Calculated properties

BiNiIn2O6 [#146]; r2SCAN+U; cell volume per atom 13 Å3/atom
SrCaNi2As2 [#164]; r2SCAN meta-GGA; cell volume per atom 20 Å3/atom
C10H9ClN2O [#2]; r2SCAN+rVV10; Pugh's ductility index (B/G) 2.45; speed of sound (longitudinal) 3.62 km s⁻¹; transverse sound velocity 1.86 km s⁻¹; average sound velocity 2.08 km s⁻¹; ΘD 291 K; κ_min 0.90 W/m-K
Co2Pd9Au [P4/mmm]; r2SCAN meta-GGA; Co 3d orbital occupancy per atom 7.5; barycentre of the filled part of the Co 3d band referenced to the Fermi energy -2.80 eV; Pd 4d orbital occupancy per atom 9.3; barycentre of the filled part of the Pd 4d band referenced to the Fermi energy -2.66 eV; Au 5d orbital occupancy per atom 9.7; barycentre of the filled part of the Au 5d band referenced to the Fermi energy -4.11 eV
AgInSn2Br6 [#146]; r2SCAN+rVV10; theoretical bandgap energy 2.0 eV
SrZrRuO6 [#163]; r2SCAN meta-GGA; theoretical bandgap energy 0.0 eV
CuInW2O8 [#15]; r2SCAN meta-GGA; E_form -2.0 eV/atom
LuB12 [#225]; r2SCAN meta-GGA; Lu-site Vzz 0.00 ×10²¹ V/m²; B-site Vzz 1.18 ×10²¹ V/m²; quadrupole asymmetry parameter for boron 0.91; size of the B NMR quadrupolar coupling CQ 1.16 MHz; highest zero-field quadrupole resonance frequency of the B nuclei 0.656 MHz
RbMnH4 [C2/m]; r2SCAN meta-GGA; net magnetization 0.42 T; spin polarization P at the Fermi energy 100 %
Pd4Au4Zn [#139]; r2SCAN meta-GGA; ħω_p (intraband, unscreened) 6.29 eV; minimum Drude plasma frequency over polarization directions 5.97 eV; plasmonic figure of merit −ε′/ε″ at 633 nm 0.48; αs (opaque sample) 35 %; visible light transmission (VLT) through a 10 nm film 30 %; spectral extent of optical hyperbolicity 0.00 eV
Y4CuAu3 [Pmm2]; r2SCAN meta-GGA; DOS at EF with SOC 0.70 per eV per atom
NaTlCaBr4 [#74]; r2SCAN+rVV10; Na-site Vzz -0.64 ×10²¹ V/m²; quadrupole asymmetry parameter for sodium 0.85; size of the Na NMR quadrupolar coupling CQ 1.61 MHz; highest zero-field quadrupole resonance frequency of the Na nuclei 0.900 MHz; Tl-site Vzz 3.03 ×10²¹ V/m²; quadrupole asymmetry parameter for thallium 0.48
K3Cu2MgF9 [#47]; r2SCAN+U; average Bader volume of K 17.2 Å^3; average Bader volume of Cu 8.5 Å^3; average Bader volume of Mg 4.4 Å^3; average Bader volume of F 13.4 Å^3
CaYAsS [R3m]; r2SCAN meta-GGA; ⟨q_Bader⟩(Ca) 1.47 e; ⟨q_Bader⟩(Y) 1.90 e; ⟨q_Bader⟩(As) -1.86 e; ⟨q_Bader⟩(S) -1.51 e
Pd5AuSi [#123]; r2SCAN meta-GGA; interband ε2 averaged over 800–2500 nm 29
BaZn3Sn3 [R-3m]; r2SCAN meta-GGA; dip position in the reflection spectrum 690 nm; dip reflectance 54 %